Relaxed structures from a DFT study of Sn on Ga's site near the interface of amorphous Al2O3 on amorphous InGaZnO4

They can include metastable forms and reference structures, such as a clean host or a free molecule. Learned potentials proposed many of the starting structures, and made any amorphous part.

A periodic cell (Al52Ga19In20O158SnZn20, net moment 1 μB), relaxed in r2SCAN:
270
Lattice="11 0 0 0 11 0 0 0 25.6374" pbc="T T T"
O 7.615 9.493 0.147
O 0.274 9.904 0.184
Sn 8.222 3.678 0.346
In 2.579 3.985 0.492
O 5.7 7.294 0.646
Zn 3.512 0.542 0.687
Zn 6.877 0.141 0.763
O 6.043 3.162 1.127
Ga 5.697 5.446 1.061
In 3.561 7.575 1.085
O 1.386 7.734 1.116
In 9.423 9.072 1.05
O 8.96 5.333 1.193
In 10.973 6.144 1.212
O 3.859 5.427 1.251
O 3.121 2.24 1.628
O 3.331 9.816 1.589
O 0.43 0.902 1.721
O 9.164 2.573 1.694
Zn 0.089 2.835 1.677
Zn 1.442 9.69 1.825
O 0.964 4.461 2.17
O 5.771 0.282 2.358
O 8.771 10.583 2.439
O 9.661 7.543 2.539
Ga 5.828 2.112 2.588
O 6.391 5.552 2.832
Ga 10.349 0.283 3.081
Zn 8.451 5.873 3.07
O 4.292 7.693 3.089
Ga 2.859 2.041 3.439
O 0.398 9.723 3.496
In 4.256 9.873 3.506
Zn 8.899 2.859 3.612
O 1.057 6.705 3.669
O 7.199 2.058 3.808
O 4.616 2.693 3.874
Zn 5.009 4.706 3.994
Ga 1.341 4.866 3.985
Ga 10.753 7.979 3.985
O 2.895 0.366 4.128
In 7.386 10.906 4.165
O 1.605 2.996 4.334
O 9.398 4.555 4.282
Zn 2.873 7.113 4.287
In 6.022 7.324 4.325
O 10.125 1.441 4.487
O 6.023 9.384 4.458
O 3.212 5.179 4.563
O 7.935 6.864 4.982
Zn 1.598 10.207 5.043
O 2.95 8.837 5.128
Ga 5.697 2.428 5.532
O 6.198 4.22 5.521
O 8.781 10.052 5.486
Zn 0.142 2.96 5.69
O 10.661 8.11 5.782
O 6.552 0.883 5.935
O 0.867 4.925 5.904
In 8.311 4.958 6.002
O 5.037 6.82 6.139
In 2.796 4.092 6.429
In 9.778 0.549 6.499
O 4.12 2.353 6.592
In 8.669 8.23 6.606
O 0.835 10.759 6.745
Zn 0.289 6.536 6.776
O 9.693 2.656 7.002
In 3.861 8.302 6.954
Zn 2.716 0.946 7.126
O 1.486 2.553 7.195
O 4.122 10.41 7.325
Zn 5.662 5.415 7.395
O 9.401 6.298 7.408
O 1.74 7.689 7.631
In 6.335 10.821 7.677
O 7.406 4.437 7.816
O 7.024 8.81 7.795
Ga 0.809 9.304 7.916
O 8.42 0.418 8.136
O 4.016 4.527 8.066
In 8.073 2.552 8.51
O 6.061 1.875 8.639
Ga 4.404 2.721 8.571
O 10.109 9.049 8.642
In 0.238 3.068 8.827
O 3.308 1.191 9.137
Zn 8.512 5.524 9.051
O 4.186 8.333 9.065
Ga 3.857 10.23 9.237
O 5.945 6.126 9.287
O 1.941 9.779 9.37
O 10.919 1.133 9.559
O 9.415 3.808 9.646
Zn 2.261 7.616 9.599
In 6.308 8.163 9.67
O 5.675 10.4 9.831
O 1.721 3.906 10.004
In 9.338 10.906 9.983
Zn 1.618 0.532 10.137
Ga 9.996 7.904 10.163
Ga 4.706 5.285 10.338
O 8.327 7.073 10.253
O 4.563 3.416 10.398
O 0.506 6.936 10.403
Zn 6.094 1.276 10.558
O 8.047 1.491 10.589
O 3.214 6.406 10.771
Ga 2.897 3 11.187
O 9.779 9.374 11.331
In 1.257 5.346 11.598
O 2.176 1.409 11.72
In 9.174 2.839 11.697
O 3.394 9.358 11.827
O 5.448 5.926 12.024
Zn 7.534 6.271 11.973
Ga 4.238 7.508 11.979
O 5.907 8.485 11.972
O 5.219 1.224 12.249
O 10.948 3.705 12.175
O 8.135 4.527 12.41
Zn 5.022 10.326 12.372
O 2.852 4.225 12.535
O 10.13 1.117 12.8
Ga 0.954 1.296 13.074
Ga 9.809 8.926 13.126
O 8.318 7.732 13.236
Ga 2.294 9.119 13.314
Zn 4.362 4.894 13.427
O 0.563 8.262 13.432
O 3.265 7.35 13.509
Ga 5.936 2.038 13.692
O 0.637 5.582 13.686
O 7.791 2.189 13.806
Ga 6.706 8.434 13.768
Al 0.007 3.985 13.923
O 1.53 10.76 13.905
O 5.877 3.842 14.026
Al 7.76 4.058 14.067
O 6.273 10.192 14.059
O 0.992 2.595 14.355
O 9.502 9.918 14.624
Al 0.673 6.975 14.668
In 9.31 1.044 14.797
O 9.477 3.857 14.848
O 7.472 5.575 15.045
O 3.13 9.243 15.099
O 5.743 7.61 15.221
O 4.138 5.7 15.346
Al 3.666 7.517 15.319
O 5.319 1.445 15.378
O 10.232 7.23 15.633
Al 1.956 10.447 15.633
Al 6.193 10.928 15.659
O 3.074 3.405 15.845
Al 5.835 5.685 15.827
O 1.998 6.782 15.77
Al 8.666 6.479 16.039
Al 1.403 2.533 16.109
Al 2.493 5.061 16.114
Al 9.847 8.967 16.107
O 7.829 0.293 16.231
O 2.245 1.002 16.306
Al 4.599 2.756 16.41
O 0.706 4.267 16.369
O 8.195 8.224 16.364
O 0.498 9.662 16.366
O 10.534 1.872 16.455
Al 9.842 3.58 16.676
O 5.744 4.095 16.779
O 5.546 9.757 16.793
Al 6.516 8.213 16.924
O 8.069 2.799 17.226
O 8.92 5.139 17.201
O 3.986 7.682 17.298
O 6.632 6.388 17.375
Al 7.281 4.313 17.617
O 2.747 10.174 17.716
Al 7.897 1.149 17.77
Al 4.212 9.326 17.848
O 4.291 1.924 17.924
O 2.604 5.222 17.886
Al 2.638 1.046 18.146
O 1.541 2.54 18.104
Al 1.009 9.58 18.073
Al 2.762 6.892 18.335
O 10.284 3.485 18.521
Al 1.13 4.32 18.491
O 10.175 9.076 18.493
O 1.384 7.944 18.553
O 6.482 0.535 18.656
Al 10.883 1.786 18.67
O 6.748 8.506 18.71
O 0.854 0.186 18.842
O 9.317 0.802 18.754
O 0.098 5.745 18.837
Al 7.207 6.79 19.132
Al 9.454 5.033 19.214
Al 10.695 7.423 19.236
O 7.455 4.739 19.329
O 8.939 6.829 19.342
Al 5.102 1.5 19.46
O 4.572 9.361 19.64
Al 9.489 10.277 19.621
Al 6.394 9.977 19.783
O 3.364 0.863 19.898
O 3.468 6.766 19.961
O 1.831 4.268 20.302
O 5.956 2.833 20.41
O 5.96 6.407 20.354
O 0.424 1.892 20.475
O 8.009 10.149 20.494
Al 0.958 0.183 20.719
Al 4.851 7.772 20.745
Al 6.151 4.646 20.757
O 2.046 9.741 20.823
O 5.624 0.373 20.915
O 9.763 4.682 20.942
Al 2.935 5.462 21.02
O 0.126 7.46 20.958
Al 3.728 10.428 20.955
O 10.439 10.332 21.064
Al 1.273 3.03 21.441
O 6.203 8.788 21.476
O 4.368 4.567 21.622
Al 6.574 1.738 21.729
Al 1.663 8.15 21.742
Al 0.063 5.776 21.783
O 3.619 8.307 21.99
O 1.843 6.28 22.144
Al 7.625 9.57 22.108
O 8.235 2.315 22.244
O 7.172 4.83 22.289
Al 8.874 4.182 22.409
O 1.002 0.412 22.538
O 2.666 2.459 22.473
O 0.435 3.984 22.639
O 3.863 10.947 22.747
Al 10.624 10.184 22.847
Al 4.121 3.358 22.892
O 9.797 5.981 23.034
O 9.077 9.046 22.964
O 7.107 0.089 23.067
O 5.577 2.334 23.104
Al 2.457 0.863 23.294
O 0.762 8.802 23.254
Al 6.563 5.797 23.648
O 5.016 6.482 23.555
Al 4.138 7.95 23.617
Al 8.457 1.306 23.711
Al 5.361 10.854 23.697
Al 9.296 7.455 23.758
O 9.948 0.444 24.125
O 9.28 3.714 24.207
O 7.581 7.174 24.159
O 5.377 9.155 24.201
Al 0.072 3.94 24.329
O 4.054 3.438 24.673
O 2.835 8.079 24.757
O 2.134 0.578 24.959
Al 5.644 2.557 25.003
Al 1.042 8.377 25
O 7.493 1.896 25.104
O 6.622 4.712 25.088
Al 6.572 8.254 25.147
O 5.186 0.771 25.225
O 0.99 5.137 25.223
O 10.261 7.635 25.239
O 0.477 2.551 25.332
Al 0.404 0.73 25.461

A periodic cell (Al52Ga19In20O158SnZn20, net moment 1 μB), relaxed in r2SCAN:
270
Lattice="11 0 0 0 11 0 0 0 25.6374" pbc="T T T"
O 7.628 9.498 0.162
O 0.267 9.907 0.204
Sn 8.217 3.665 0.364
In 2.588 3.984 0.508
O 5.704 7.305 0.646
Zn 6.829 0.121 0.747
Zn 3.524 0.528 0.693
O 6.065 3.147 1.135
Ga 5.708 5.46 1.072
In 3.564 7.579 1.093
O 1.39 7.73 1.11
In 9.428 9.072 1.089
O 8.976 5.319 1.194
In 10.982 6.138 1.197
O 3.869 5.433 1.257
O 3.134 2.232 1.622
O 3.336 9.798 1.588
O 9.154 2.554 1.711
Zn 0.079 2.827 1.701
O 0.435 0.897 1.754
Zn 1.452 9.683 1.834
O 0.971 4.453 2.163
O 5.707 0.28 2.303
O 9.694 7.518 2.546
O 8.811 10.54 2.535
Ga 5.84 2.084 2.59
O 6.415 5.55 2.836
Ga 10.39 0.271 3.144
Zn 8.477 5.85 3.077
O 4.34 7.695 3.094
Ga 2.889 2.024 3.434
O 0.435 9.7 3.514
In 4.306 9.872 3.493
Zn 8.899 2.808 3.64
O 1.115 6.691 3.663
O 7.195 1.996 3.827
O 4.641 2.682 3.878
Zn 5.043 4.696 4.006
Ga 1.365 4.849 3.976
Ga 10.798 7.945 3.986
O 2.932 0.35 4.129
O 1.62 2.972 4.311
O 9.393 4.516 4.281
Zn 2.927 7.1 4.302
In 6.077 7.337 4.334
In 7.489 10.894 4.288
O 6.083 9.403 4.445
O 10.117 1.409 4.558
O 3.237 5.157 4.559
O 7.982 6.866 4.999
Zn 1.645 10.175 5.04
O 3.014 8.825 5.142
Ga 5.739 2.397 5.537
O 6.229 4.194 5.524
Zn 0.146 2.887 5.666
O 8.839 10.064 5.657
O 10.719 8.07 5.778
O 0.869 4.875 5.88
O 6.655 0.907 6.032
In 8.324 4.953 6.002
O 5.079 6.792 6.129
In 2.805 4.05 6.397
O 4.14 2.32 6.569
In 9.844 0.503 6.741
In 8.751 8.21 6.692
Zn 0.332 6.489 6.765
O 0.914 10.721 6.755
In 3.93 8.281 6.966
Zn 2.754 0.896 7.096
O 9.721 2.627 7.066
O 1.507 2.518 7.174
O 4.198 10.379 7.349
Zn 5.672 5.382 7.394
O 9.444 6.239 7.404
O 1.817 7.616 7.611
O 7.423 4.428 7.824
O 7.026 8.781 7.807
In 6.404 10.813 7.762
Ga 0.86 9.22 7.87
O 4.01 4.5 8.049
O 8.447 0.398 8.372
In 8.066 2.555 8.546
Ga 4.384 2.699 8.546
O 10.152 8.902 8.496
O 6.047 1.88 8.648
In 0.246 3.075 8.785
Zn 8.526 5.529 9.046
O 3.312 1.164 9.103
O 4.216 8.3 9.088
Ga 3.874 10.194 9.25
O 5.945 6.09 9.292
O 1.958 9.731 9.346
O 10.919 1.096 9.429
Zn 2.258 7.57 9.591
O 9.452 3.845 9.661
In 6.325 8.135 9.671
O 5.66 10.409 9.916
Zn 1.618 0.52 10.026
O 1.681 3.91 10.02
Ga 9.995 7.928 10.091
O 8.323 7.084 10.237
Ga 4.691 5.262 10.326
In 9.35 0.164 10.383
O 4.529 3.39 10.398
O 0.488 6.936 10.407
Zn 6.004 1.375 10.571
O 7.941 1.703 10.667
O 3.194 6.366 10.775
Ga 2.86 3 11.192
O 9.761 9.359 11.299
O 2.142 1.383 11.64
In 1.206 5.333 11.616
In 9.165 3.022 11.699
O 3.406 9.329 11.794
O 5.421 5.898 12.022
Zn 7.5 6.339 11.967
Ga 4.227 7.482 11.966
O 5.917 8.44 11.985
O 5.166 1.219 12.273
O 10.981 3.649 12.294
Zn 5.057 10.306 12.278
O 10.062 1.009 12.531
O 8.114 4.625 12.456
O 2.806 4.188 12.576
Ga 0.876 1.255 12.938
Ga 9.806 8.921 13.1
O 8.312 7.753 13.257
Ga 2.294 9.112 13.272
Zn 4.349 4.864 13.414
O 0.551 8.272 13.415
O 3.248 7.351 13.498
Ga 5.934 2.018 13.69
O 0.569 5.61 13.653
O 7.794 2.192 13.769
Ga 6.692 8.444 13.784
O 1.499 10.748 13.826
O 5.867 3.823 14.034
Al 0.055 3.989 14.087
Al 7.73 4.073 14.081
O 6.275 10.202 14.053
O 0.82 2.389 14.35
Al 0.649 6.99 14.649
O 9.513 9.964 14.583
In 9.318 1.081 14.746
O 9.416 3.812 14.859
O 7.448 5.586 15.063
O 3.095 9.247 15.082
O 5.721 7.612 15.228
O 4.112 5.696 15.332
Al 3.633 7.519 15.306
O 5.326 1.449 15.385
O 10.213 7.259 15.623
Al 1.908 10.458 15.556
Al 6.194 10.929 15.657
O 3.051 3.381 15.789
Al 5.805 5.706 15.829
O 1.973 6.779 15.75
O 0.669 4.249 16.03
Al 8.651 6.503 16.032
Al 1.384 2.499 16.067
Al 2.451 5.042 16.058
Al 9.826 9.001 16.073
O 7.835 0.318 16.213
O 2.227 0.979 16.292
O 8.175 8.255 16.343
O 0.478 9.684 16.346
Al 4.586 2.766 16.389
O 10.502 1.87 16.512
Al 9.785 3.574 16.672
O 5.716 4.116 16.783
O 5.532 9.76 16.789
Al 6.504 8.223 16.924
O 8.048 2.83 17.247
O 8.921 5.163 17.197
O 3.958 7.674 17.286
O 6.628 6.398 17.38
Al 7.258 4.354 17.617
O 2.743 10.181 17.743
Al 7.885 1.165 17.76
O 2.513 5.202 17.838
Al 4.193 9.32 17.84
O 4.273 1.944 17.909
O 1.532 2.581 18.043
Al 2.627 1.05 18.127
Al 1.004 9.597 18.051
Al 2.725 6.874 18.308
O 10.313 3.525 18.49
O 1.368 7.953 18.529
O 10.175 9.101 18.499
O 6.468 0.548 18.64
Al 10.865 1.792 18.606
Al 1.15 4.301 18.637
O 6.739 8.516 18.707
O 0.847 0.212 18.814
O 9.296 0.826 18.759
O 0.118 5.75 18.886
Al 7.204 6.805 19.139
Al 9.451 5.056 19.209
Al 10.696 7.448 19.239
O 7.456 4.766 19.33
O 8.942 6.85 19.326
Al 5.093 1.524 19.444
O 4.56 9.367 19.636
Al 9.479 10.299 19.619
Al 6.381 9.99 19.777
O 3.349 0.895 19.887
O 3.454 6.744 19.931
O 1.869 4.242 20.343
O 0.434 1.924 20.431
O 5.954 2.85 20.4
O 5.952 6.42 20.356
O 7.998 10.156 20.486
Al 0.953 0.21 20.696
Al 4.834 7.781 20.733
Al 6.152 4.66 20.768
O 2.043 9.762 20.819
O 5.608 0.391 20.899
O 9.755 4.697 20.936
Al 3.722 10.462 20.933
Al 2.943 5.477 21.046
O 0.116 7.492 20.963
O 10.434 10.365 21.057
Al 1.266 3.007 21.477
O 6.186 8.804 21.468
O 4.374 4.581 21.639
Al 6.572 1.75 21.722
Al 1.656 8.171 21.747
Al 0.043 5.799 21.781
O 3.6 8.274 21.986
O 1.818 6.283 22.139
Al 7.619 9.574 22.1
O 8.236 2.322 22.238
O 7.175 4.84 22.295
Al 8.882 4.189 22.418
O 0.997 0.458 22.516
O 2.669 2.469 22.501
O 0.4 3.969 22.643
O 3.855 10.943 22.732
Al 10.621 10.21 22.84
Al 4.126 3.369 22.909
O 9.785 5.995 23.031
O 9.076 9.054 22.951
O 7.101 0.096 23.051
O 5.579 2.343 23.098
Al 2.454 0.861 23.301
O 0.767 8.837 23.256
O 5.018 6.482 23.564
Al 4.138 7.949 23.618
Al 8.457 1.312 23.707
Al 6.567 5.8 23.662
Al 5.357 10.854 23.677
Al 9.293 7.471 23.762
O 9.948 0.448 24.12
O 9.274 3.717 24.218
O 7.58 7.186 24.16
O 5.383 9.159 24.193
Al 0.067 3.922 24.342
O 4.066 3.445 24.686
O 2.835 8.086 24.755
O 2.129 0.565 24.963
Al 5.65 2.555 25.007
Al 1.042 8.391 25.004
O 7.489 1.894 25.096
O 6.627 4.721 25.102
O 5.176 0.772 25.199
O 1 5.123 25.215
O 10.263 7.646 25.237
Al 6.577 8.265 25.152
O 0.463 2.539 25.351
Al 0.405 0.726 25.487

A periodic cell (Al52Ga19In20O158SnZn20, charge +1), relaxed in r2SCAN:
270
Lattice="11 0 0 0 11 0 0 0 25.6374" pbc="T T T"
O 7.67 9.505 0.113
O 0.242 9.872 0.18
Sn 8.075 3.699 0.283
In 2.764 4.083 0.528
Zn 6.792 0.131 0.646
Zn 3.538 0.616 0.63
O 5.762 7.468 0.731
O 6.074 3.155 1.126
In 3.658 7.691 1.066
O 1.496 7.815 1.115
In 9.424 9.031 1.073
O 7.823 5.483 1.182
O 4.042 5.524 1.28
In 0.241 6.209 1.341
Ga 5.92 5.704 1.352
O 3.358 9.89 1.548
O 3.073 2.279 1.633
Zn 0.216 2.812 1.585
O 0.386 0.87 1.688
O 9.302 3.07 1.683
Zn 1.481 9.793 1.789
O 5.705 0.313 2.239
O 1.012 4.44 2.241
O 9.729 7.388 2.499
Ga 5.915 2.094 2.583
O 8.86 10.445 2.606
Ga 10.421 0.26 3.135
Zn 8.359 5.863 3.083
O 4.333 7.825 3.117
O 6.27 5.75 3.211
Ga 2.941 2.038 3.45
In 4.381 9.965 3.427
O 0.46 9.675 3.494
Zn 8.957 2.885 3.588
O 1.108 6.678 3.615
O 7.299 1.973 3.776
O 4.699 2.674 3.89
Ga 1.356 4.833 4.049
Ga 10.794 7.934 3.978
O 2.94 0.345 4.106
Zn 4.979 4.715 4.188
O 9.294 4.626 4.279
Zn 2.919 7.152 4.259
O 10.151 1.495 4.437
O 1.729 2.971 4.422
In 7.625 10.951 4.397
In 6.052 7.476 4.478
O 6.122 9.531 4.488
O 3.183 5.22 4.647
Zn 1.669 10.151 5.018
O 7.981 6.992 5.11
O 3.01 8.805 5.216
Ga 5.704 2.375 5.592
O 6.204 4.154 5.632
Zn 0.139 2.735 5.678
O 10.74 8.046 5.767
O 8.949 10.158 5.81
O 0.785 4.816 5.9
In 8.277 5.037 6.021
O 6.686 0.942 6.08
O 5.088 6.786 6.207
In 2.742 3.987 6.41
O 4.096 2.265 6.578
In 8.78 8.244 6.734
Zn 0.315 6.454 6.772
O 0.99 10.669 6.772
In 3.909 8.25 7.019
In 9.942 0.409 7.128
Zn 2.759 0.832 7.123
O 9.717 2.531 7.12
O 1.472 2.457 7.209
Zn 5.651 5.341 7.45
O 9.456 6.259 7.443
O 4.212 10.345 7.405
O 1.818 7.537 7.639
O 7.025 8.782 7.827
In 6.375 10.808 7.791
O 7.453 4.452 7.856
Ga 0.909 9.151 7.859
O 3.966 4.462 8.032
O 8.356 0.365 8.524
O 10.179 8.931 8.479
In 8.03 2.558 8.561
Ga 4.34 2.68 8.559
O 6.013 1.889 8.654
In 0.224 3.056 8.803
O 3.29 1.137 9.121
Zn 8.563 5.532 9.079
O 4.213 8.271 9.132
O 10.859 0.989 9.297
O 5.92 6.062 9.326
Ga 3.871 10.161 9.317
O 1.956 9.69 9.356
Zn 2.248 7.54 9.627
O 9.455 3.832 9.672
In 6.324 8.113 9.68
Zn 1.573 0.489 9.984
O 1.653 3.908 10.016
O 5.653 10.406 9.955
Ga 9.989 7.964 10.098
O 8.321 7.104 10.233
O 4.496 3.376 10.405
Ga 4.684 5.242 10.384
O 0.461 6.939 10.404
In 9.307 0.217 10.508
Zn 5.969 1.4 10.582
O 7.895 1.773 10.702
O 3.175 6.341 10.805
Ga 2.824 2.99 11.193
O 9.749 9.371 11.316
O 2.067 1.379 11.582
In 1.192 5.341 11.63
In 9.141 3.065 11.727
O 3.424 9.326 11.775
Zn 7.489 6.377 11.991
Ga 4.231 7.473 11.979
O 5.936 8.411 11.982
O 5.404 5.886 12.054
O 5.14 1.217 12.28
O 10.972 3.659 12.297
Zn 5.079 10.297 12.277
O 10.057 1.011 12.466
O 8.099 4.663 12.464
O 2.784 4.167 12.582
Ga 0.862 1.243 12.931
Ga 9.814 8.933 13.131
O 8.322 7.769 13.266
Ga 2.302 9.112 13.259
Zn 4.325 4.837 13.44
O 0.555 8.278 13.406
O 3.231 7.356 13.491
Ga 5.94 2.011 13.684
O 7.806 2.195 13.748
O 0.551 5.624 13.654
Ga 6.704 8.45 13.803
O 1.516 10.752 13.801
O 5.867 3.813 14.023
O 6.282 10.21 14.038
Al 0.051 3.996 14.096
Al 7.718 4.085 14.084
O 0.78 2.369 14.341
O 9.53 9.989 14.606
Al 0.643 7.005 14.655
In 9.308 1.097 14.781
O 9.405 3.811 14.852
O 7.44 5.602 15.046
O 3.113 9.258 15.06
O 5.71 7.619 15.216
O 4.11 5.7 15.318
Al 3.631 7.526 15.301
O 5.327 1.452 15.375
Al 1.929 10.469 15.536
O 10.215 7.28 15.634
O 1.973 6.783 15.744
Al 6.188 10.932 15.65
O 3.05 3.386 15.761
Al 5.802 5.722 15.824
O 0.67 4.247 16.001
Al 2.45 5.045 16.047
Al 8.646 6.519 16.018
Al 1.382 2.5 16.055
Al 9.833 9.02 16.13
O 7.825 0.323 16.209
O 2.239 0.99 16.272
O 8.16 8.27 16.306
O 0.507 9.695 16.314
Al 4.587 2.776 16.373
O 10.5 1.873 16.509
Al 9.78 3.579 16.667
O 5.718 4.127 16.763
O 5.527 9.76 16.772
Al 6.504 8.231 16.913
O 8.046 2.831 17.226
O 8.921 5.169 17.17
O 3.954 7.675 17.273
O 6.635 6.408 17.36
Al 7.264 4.361 17.591
O 2.753 10.195 17.72
Al 7.875 1.171 17.755
O 2.514 5.195 17.824
Al 4.193 9.32 17.826
O 4.278 1.961 17.894
O 1.531 2.58 18.031
Al 1.023 9.608 18.015
Al 2.639 1.061 18.111
Al 2.714 6.872 18.29
O 10.146 9.1 18.394
O 10.31 3.523 18.477
O 1.362 7.964 18.492
O 6.462 0.543 18.623
Al 10.86 1.789 18.598
Al 1.148 4.301 18.625
O 9.289 0.822 18.744
O 6.751 8.524 18.687
O 0.839 0.205 18.797
O 0.114 5.752 18.831
Al 7.21 6.813 19.119
Al 9.455 5.057 19.2
Al 10.702 7.445 19.193
O 7.477 4.77 19.299
O 8.949 6.856 19.314
Al 5.098 1.521 19.428
O 4.562 9.361 19.615
Al 9.471 10.278 19.573
Al 6.382 9.986 19.766
O 3.362 0.891 19.859
O 3.425 6.744 19.918
O 1.84 4.252 20.341
O 5.922 6.408 20.286
O 0.413 1.907 20.424
O 5.979 2.846 20.371
O 8.003 10.145 20.468
Al 0.939 0.189 20.678
Al 6.175 4.66 20.714
Al 4.829 7.774 20.695
O 2.048 9.755 20.794
O 5.619 0.381 20.885
O 9.802 4.682 20.915
O 0.153 7.482 20.91
Al 3.721 10.459 20.91
Al 2.945 5.47 21.04
O 10.434 10.303 21.012
O 6.195 8.775 21.434
Al 1.223 3.01 21.467
O 4.379 4.572 21.633
Al 6.601 1.75 21.695
Al 0.069 5.806 21.748
Al 1.676 8.157 21.718
O 3.611 8.266 21.959
O 1.831 6.279 22.143
Al 7.621 9.544 22.078
O 7.222 4.904 22.176
O 8.24 2.352 22.295
O 2.636 2.426 22.437
Al 8.908 4.244 22.422
O 0.971 0.41 22.495
O 0.408 3.978 22.67
O 3.833 10.921 22.706
Al 4.096 3.31 22.846
Al 10.609 10.152 22.801
O 7.126 0.086 23.011
O 5.524 2.241 23.038
O 9.809 6.015 22.977
O 9.059 9 22.956
O 0.76 8.796 23.239
Al 2.428 0.834 23.269
Al 6.542 5.717 23.61
O 5.056 6.539 23.62
Al 4.173 8.002 23.588
Al 5.359 10.932 23.622
Al 8.453 1.249 23.7
Al 9.297 7.424 23.793
O 9.947 0.385 24.081
O 7.595 7.075 24.208
O 5.429 9.211 24.151
O 9.286 3.876 24.273
Al 0.081 3.936 24.372
O 3.989 3.393 24.62
O 6.533 4.318 24.692
O 2.868 8.123 24.73
O 2.11 0.523 24.934
Al 5.658 2.661 24.933
Al 1.075 8.399 24.982
O 7.572 1.796 25.149
Al 6.608 8.264 25.093
O 5.181 0.833 25.159
O 0.425 2.483 25.272
O 1.036 5.093 25.322
O 10.301 7.555 25.282
Al 0.369 0.687 25.401
